Calculated properties

Compound	Space group	System	Method	Result
RaNiCl6	R-3m	at the lattice parameters of RaPdCl6	r2SCAN meta-GGA	G_VRH 7.85 GPa; Young's modulus (Voigt–Reuss–Hill average) 20.65 GPa; elastic constant C11 22.95 GPa; elastic constant C12 11.98 GPa; elastic constant C13 12.83 GPa
LiVPtHg	F-43m	at the lattice parameters of LiVPtZn	DFT-LDA	G_VRH 52.75 GPa; Young's modulus (Voigt–Reuss–Hill average) 149.2 GPa; elastic constant C11 312.9 GPa; elastic constant C12 280.8 GPa; elastic constant C44 110.2 GPa
KCN	Cc	at 0.5 GPa	DFT (PBEsol)	G_VRH 3.16 GPa; Young's modulus (Voigt–Reuss–Hill average) 8.86 GPa; isotropic Poisson ratio (VRH) 0.403; longitudinal wave velocity of the polycrystalline aggregate 3.410 km/s; transverse elastic wave velocity in the polycrystal 1.377 km/s
Ta5Au7	C2/m	-	MACE-MPA-0 (machine-learned potential)	G_VRH 53.60 GPa; Young's modulus (Voigt–Reuss–Hill average) 147.3 GPa; isotropic Poisson ratio (VRH) 0.374; longitudinal wave velocity of the polycrystalline aggregate 3.834 km/s; transverse elastic wave velocity in the polycrystal 1.719 km/s; elastic-constant Debye temperature TD 222.7 K